Computed values

When a Zn atom (with a share of the trapped electrons; neighbours O at 1.97, 2.26, 2.29 and 2.47 Å; nearest metal In at 2.60 Å; 1.82 Å from the defect) at an O vacancy (charge 0; the missing O was bonded to 2 In, 1 Ga and 1 Zn; nearest metals Zn at 1.8 Å, In at 1.9 Å, In at 2.7 Å, Ga at 3.3 Å and Ga at 3.5 Å) in InGaZnO4 (amorphous, quench rate = 270 K/ps) is calculated with LAK on r²SCAN geometries (remark: such values missed their lab check; a learned potential made the glass; includes a lasting rearrangement of the glass), the ⁶⁷Zn quadrupole coupling C_Q (eQV_zz/h) is -22.1 MHz and the quadrupolar asymmetry is 0.47.
We ran DFT (r2SCAN) on a Zn atom (bonded to 4 O; 2.97 Å from the defect) at interstitial H (charge -1; as H on metal; nearest metals In at 1.9 Å, In at 1.9 Å, Zn at 3.0 Å, Ga at 3.3 Å and In at 3.4 Å) in amorphous InGaZnO_x (In/Ga/Zn molar ratio 2/2/1) (remark: such values missed their lab check; a learned potential made the glass; usually not the lowest form at this charge) and found that its ⁶⁷Zn quadrupole coupling C_Q (eQV_zz/h) is -26.4 MHz and its quadrupolar asymmetry is 0.82.
When a Zn atom (neighbours O at 1.91, 1.94, 1.96 and 2.15 Å; nearest metal Ga at 2.90 Å; 3.14 Å from the defect) at an O vacancy (charge +2; the missing O was bonded to 3 Ga; nearest metals Ga at 2.0 Å, Ga at 2.1 Å, Ga at 2.2 Å, Zn at 2.7 Å and Zn at 3.1 Å) in amorphous InGaZnO_x (In/Ga/Zn molar ratio 1/2/1) is calculated with DFT (r2SCAN) (remark: such values missed their lab check; a learned potential made the glass), the ⁶⁷Zn quadrupole coupling C_Q (eQV_zz/h) is 27.5 MHz and the quadrupolar asymmetry is 0.58.
We ran DFT (r2SCAN) on a Zn atom (bonded to 4 O at 1.90 to 2.02 Å) in amorphous InGaZnO_x (In/Ga/Zn molar ratio 3/1/2) (quenched, defect-free, sample ID 6) (remark: such values missed their lab check; a learned potential made the glass) and found that its ⁶⁷Zn quadrupole coupling C_Q (eQV_zz/h) is -20.0 MHz and its quadrupolar asymmetry is 0.71.
We ran DFT (r2SCAN) on a Zn atom (with a share of the trapped electrons; neighbours O at 1.96 and 1.96 Å; nearest metal Zn at 2.47 Å; 1.36 Å from the defect) at an O vacancy (charge 0; the missing O was bonded to 4 Zn; nearest metals Zn at 1.4 Å, Zn at 1.7 Å, Zn at 2.1 Å, Zn at 2.5 Å and Zn at 3.6 Å) in amorphous In-Zn-O with In:Zn = 1:5 (remark: such values missed their lab check; a learned potential made the glass) and found that its ⁶⁷Zn quadrupole coupling C_Q (eQV_zz/h) is 41.1 MHz and its quadrupolar asymmetry is 0.16.
When a Zn atom (bonded to 4 O; 3.70 Å from the defect) at an O vacancy (charge +2; the missing O was bonded to 1 Ga and 2 Zn; nearest metals Zn at 1.9 Å, Ga at 2.4 Å, Zn at 2.5 Å, Ga at 2.8 Å and Zn at 3.6 Å) in amorphous InGaZnO_x (In/Ga/Zn molar ratio 1/3/6) is calculated with DFT (r2SCAN) (remark: such values missed their lab check; a learned potential made the glass), the ⁶⁷Zn quadrupole coupling C_Q (eQV_zz/h) is 32.7 MHz and the quadrupolar asymmetry is 0.64.
We ran DFT (r2SCAN) on a Zn atom (bonded to 4 O; 3.64 Å from the defect) at interstitial H (charge +1; as a hydroxyl; nearest metals Zn at 2.6 Å, Zn at 2.6 Å, In at 2.6 Å, Zn at 2.8 Å and Zn at 2.8 Å) in amorphous InGaZnO_x (In/Ga/Zn molar ratio 5/1/6) (remark: such values missed their lab check; a learned potential made the glass; includes a lasting rearrangement of the glass) and found that its ⁶⁷Zn quadrupole coupling C_Q (eQV_zz/h) is 20.6 MHz and its quadrupolar asymmetry is 0.25.
We ran HSE06 on r²SCAN geometries on a Zn atom (bonded to 5 O; to 4 O without the defect; 3.99 Å from the defect) at interstitial H (charge -1; as H on metal; nearest metals Ga at 1.6 Å, Zn at 1.9 Å, Zn at 2.3 Å, In at 3.0 Å and Zn at 3.2 Å) in amorphous In-Ga-Zn oxide (In:Ga:Zn = 1:1:2) (remark: such values missed their lab check; a learned potential made the glass; usually not the lowest form at this charge; includes a lasting rearrangement of the glass) and found that its ⁶⁷Zn quadrupole coupling C_Q (eQV_zz/h) is -26.9 MHz.
We ran LAK on r²SCAN geometries on a Zn atom (bonded to 5 O at 2.00 to 2.41 Å) in amorphous InGaZnO_x (In/Ga/Zn molar ratio 1/1/4) (quenched, defect-free, sample ID 3) (remark: such values missed their lab check; a learned potential made the glass) and found that its ⁶⁷Zn quadrupole coupling C_Q (eQV_zz/h) is 18.2 MHz.
We ran LAK on r²SCAN geometries on a Zn atom (bonded to 4 O; 3.80 Å from the defect) at an O vacancy holding one H (charge +1; as H on metal; the missing O was bonded to 4 In; nearest metals In at 2.1 Å, In at 2.2 Å, In at 2.8 Å, Zn at 3.2 Å and In at 3.2 Å) in amorphous In-Zn-O with In:Zn = 1:1 (remark: such values missed their lab check; a learned potential made the glass; includes a lasting rearrangement of the glass; the sign means little, as η is near 1) and found that its ⁶⁷Zn quadrupole coupling C_Q (eQV_zz/h) is 15.5 MHz.
When a Zn atom (bonded to 4 O at 1.87 to 2.10 Å) in amorphous InGaZnO_x (In/Ga/Zn molar ratio 1/3/2) (quenched, defect-free, sample ID 4) is calculated with HSE06 on r²SCAN geometries (remark: such values missed their lab check; a learned potential made the glass), the ⁶⁷Zn quadrupole coupling C_Q (eQV_zz/h) is 25.1 MHz.
We ran HSE06 on r²SCAN geometries on a Zn atom (with a share of the trapped electrons; neighbours O at 1.99, 2.00 and 2.12 Å; nearest metal Zn at 2.46 Å; 1.77 Å from the defect) at an O vacancy holding one H (charge -1; as H on metal; the missing O was bonded to 4 Zn; nearest metals Zn at 1.4 Å, Zn at 1.6 Å, Zn at 1.8 Å, Zn at 2.2 Å and Zn at 3.6 Å) in amorphous Ga-Zn-O with Ga:Zn = 1:5 (remark: such values missed their lab check; a learned potential made the glass; metals trap two of the electrons, and in HSE06 such forms are almost never as stable as charge +1) and found that its ⁶⁷Zn quadrupole coupling C_Q (eQV_zz/h) is 18.6 MHz and its quadrupolar asymmetry is 0.45.